First-principles data

## Ni2Ga3 in P-3m1, no. 164, (0001) face, slab thickness = 9.8 Å
DFT-PBE results
γ_surf: 1.34 J m⁻²

## SnPtTe4, thin film exposing the (110) face, around 11 Å thick, {100} surface in the parent cubic setting, substitutional Hf on the outermost Pt sites
DFT-PBEsol results
electron affinity (EA): 4.60 eV

## LaY in P-6m2, no. 187, (11-20) face, slab thickness = 7.2 Å
DFT-PBEsol results
work function Φ: 2.90 eV

## YAl2N3 in P-3m1, no. 164, (10-10) face, slab thickness = 13.4 Å
BLYP results
remark: doubtful: it includes the strain energy of another functional's geometry
γ_surf: 1.39 J m⁻²

## Fe2CoNi in Pmmm, no. 47, (110) face, slab thickness = 6.2 Å
MACE-MPA-0 (machine-learned potential) results
γ_surf: 2.03 J m⁻²

## LiSc in C2/m
DFT-PBEsol results
volume: 20.7 Å³ per atom

## TaCu in R-3m, no. 166, (11-20) face, slab thickness = 9.7 Å
DFT-PBE results
remark: doubtful: it includes the strain energy of another functional's geometry
γ_surf: 1.86 J m⁻²

## TiSn2S4Se2 in P3m1, no. 156, aluminum on the tin site (next to 3 S and 3 Se), 25% Al-doped
rev-vdW-DF2 results
computed HOMO-LUMO gap: 0.000 eV

## SnSi3CGe3 in Cm, no. 8, (010) face, slab thickness = 7.6 Å
DFT-PBEsol results
remark: doubtful: it includes the strain energy of another functional's geometry
γ_surf: 0.86 J m⁻²

## stannic oxide (SnO2) in P-3m1, no. 164, atomically thin sheet, 2 monolayers
PBE+rVV10L results
electron affinity (EA): 6.09 eV
measured: SnO2 (P42/mnm): electron affinity = 4.5 eV

## SnGe in R-3m, no. 166, (0001) face, 21.5-Å-thick slab passivated with hydrogen
DFT-PBEsol results
work function Φ: 4.64 eV

## C54 titanium disilicide, (001) face, slab thickness = 8.5 Å
MS2 results
remark: doubtful: it includes the strain energy of another functional's geometry
γ_surf: 2.15 J m⁻²

## Hf2SnGeO8 in I-4m2, no. 119
MACE-MPA-0 (machine-learned potential) results
volume: 12.7 Å³ per atom

## Li4Cd2SnPd in P4/mmm, no. 123
LAK results
remark: doubtful: it includes the strain energy of another functional's geometry
formation energy referenced to the Fm-3m phases of Li2CdPd and Li2CdSn: 21.09 meV per atom

## Ba2LaNbO6 in C2/m, (010) surface, 12.3 Å film
hybrid DFT (HSE06) results
computed min. direct gap: 3.647 eV

## In2PSb in R-3m, no. 166, (11-20) face, slab thickness = 5.9 Å
DFT-PBEsol results
γ_surf: 0.66 J m⁻²

## PbGe in P3m1, no. 156
DFT-PBEsol results
computed electronic band gap: 0.00 eV

## In4AlP4As in R3m
PET-OMAD-S (machine-learned potential) results
elastic constant C44: 26.42 GPa
polycrystalline Poisson's ratio ν (Hill average): 0.296
empirical Vickers hardness estimate: 4.587 GPa
longitudinal wave speed cL in a polycrystal: 4.793 km s⁻¹
shear sound speed (polycrystalline): 2.578 km s⁻¹
elastic Debye temperature θD: 293.5 K

## Nb6BC3 in C2, no. 5, neutral vacant carbon site (next to 1 B), relative to the pure elements, supercell of 30 atoms
DFT (r2SCAN) results
ΔEf: 1.16 eV

## Ga2AlInO6 in Cm, no. 8
DFT-PBEsol results
me*: 0.26 m0

## Mo3TlTe3 in P63/m, no. 176
DFT-PBEsol results
unit-cell parameter a: 9.431 Å
cell length c: 4.553 Å
ρ: 8.286 g/cm^3
⟨dNN⟩: 2.837 Å
closest atom–atom distance: 2.629 Å
measured: a = 9.441 Å

## Ta2AsP in Imm2, no. 44, (100) face, slab thickness = 5.0 Å
DFT-PBE results
electronic DOS in a window of about ±0.2 eV centered on the Fermi energy: 0.691 states/eV per atom

## 1T-chromium ditelluride in P-3m1, no. 164, atomically thin sheet, 4 monolayers
DFT (LDA) results
work function Φ: 5.27 eV

## InGaBi2 in P42/nmc, (001) surface, 14.8 Å film
DFT-PBE results
work function Φ: 4.41 eV

## CoPt in Pmma, no. 51
DFT-PBEsol results
remark: without LO-TO splitting
ω_max(Γ): 242 1/cm

## GaAl5N6 in P31m, no. 157, carbon on the nitrogen site (site 2 of 3), 5.56% C-doped
DFT-PBE results
unit-cell parameter a: 5.476 Å
cell length c: 5.049 Å
average of the 4 shortest interatomic distances from the doping site: 1.970 Å
lattice volume change on a per-atom basis: 0.998 %

## lanthanum tantalate (LaTaO4) in I-4m2, no. 119, (100) face, slab thickness = 6.0 Å
DFT-PBE results
ionization energy: 5.03 eV

## CoNiAl2 in P21, no. 4
optB88-vdW results
remark: doubtful: it includes the strain energy of another functional's geometry
E_f: -0.51 eV/atom

## Al2SbBi in P-4m2, no. 115, neutral aluminum-on-bismuth antisite, relative to the pure elements, supercell of 32 atoms
RPBE results
remark: doubtful: it includes the strain energy of another functional's geometry
ΔEf: 1.13 eV

## W4S7Te in P3m1, Ta substituting for W (site 4 of 4), 1 in 12
r2SCAN+rVV10 results
computed HOMO-LUMO gap: 0.000 eV

## InGa in Pm-3m, no. 221, (110) face, slab thickness = 7.5 Å
PET-OMat-S (machine-learned potential) results
γ_surf: 0.27 J m⁻²

## alpha-tin(II) sulfide
DFT (LDA) results
E_f: -0.60 eV/atom
measured: formation enthalpy = -100 kJ/mol (298 K)